| formula | symmetry | system | method | result |
|---|---|---|---|---|
| Ni1 P1 Ti1 | Pnma | - | r2SCAN | Tc (μ* = 0.10) 0.86 K; Tc (μ* = 0.16) 0.00 K |
| Bi1 F7 Si1 | P21 | free holes | r2SCAN + spin-orbit coupling | thermoelectric power at 300 K and a carrier density of 1e+18 cm⁻³ 651 μV K⁻¹; thermoelectric power at 300 K and a carrier density of 1e+19 cm⁻³ 452 μV K⁻¹; thermoelectric power at 300 K and a carrier density of 1e+20 cm⁻³ 256 μV K⁻¹; thermoelectric power at 300 K and a carrier density of 1e+21 cm⁻³ 82 μV K⁻¹ |
| Ba4In2Te2Se5 | P4/mbm | at 600 K | r2SCAN+rVV10 | phonon frequency below which 50% of the heat is carried for a grain size of 100 nm 31 cm^-1; phonon frequency below which 90% of the heat is carried for a grain size of 100 nm 75 cm^-1 |
| In1 Se3 | P1 | - | r2SCAN+rVV10 and r2SCAN | average LO phonon energy 15 meV |
| BaSi | Cmcm | holes | HSE06 + spin-orbit coupling | thermoelectric power at 300 K and a carrier density of 1e+18 cm⁻³ -3 μV K⁻¹; thermoelectric power at 300 K and a carrier density of 1e+19 cm⁻³ -2 μV K⁻¹; thermoelectric power at 300 K and a carrier density of 1e+20 cm⁻³ -1 μV K⁻¹; thermoelectric power at 300 K and a carrier density of 1e+21 cm⁻³ 12 μV K⁻¹ |
| InAlN2 | I-42d | at 600 K | r2SCAN | a-axis κph within one 100 nm crystallite 9.6 W/mK; κL along b in a single 100 nm grain 9.6 W/mK; lattice thermal conductivity along the c axis within a single 100 nm grain 9.0 W/mK |
| Dy1 Rb1 Te3 Zn1 | Cmcm | temperature: 300 K | r2SCAN+rVV10 | cubic anharmonic force as a percentage of the harmonic force at classical thermal displacements 22; 4ph percentage of the scattering rate of heat-carrying modes 12; percent of lattice heat conduction due to interband phonon tunneling 7 |
| Y2GeO5 (yttrium oxyorthogermanate) | P21/c | free holes | HSE06 + spin-orbit coupling | thermoelectric power at 600 K and a carrier density of 1e+18 cm⁻³ 760 μV K⁻¹; thermoelectric power at 600 K and a carrier density of 1e+19 cm⁻³ 562 μV K⁻¹; thermoelectric power at 600 K and a carrier density of 1e+20 cm⁻³ 363 μV K⁻¹; thermoelectric power at 600 K and a carrier density of 1e+21 cm⁻³ 161 μV K⁻¹ |